Calculated properties

r2SCAN gives cobalt monoaluminide (CoAl) [Pm-3m] (sheared along [1-11] on (110), cell otherwise free to relax) (remark: run without spin, though a magnetic state lies lower at the highest stress) a Co–Co distance for the most elongated Co–Co neighbor pair under 17.5% shear strain of 3.125 Å, a Co–Co distance for the most elongated Co–Co neighbor pair under 21% shear strain of 3.193 Å, a Co–Co distance for the most elongated Co–Co neighbor pair under 24.5% shear strain of 3.263 Å, a Co–Co distance for the most elongated Co–Co neighbor pair under 28% shear strain of 3.333 Å and a Co–Co distance for the most elongated Co–Co neighbor pair under 31.5% shear strain of 3.397 Å.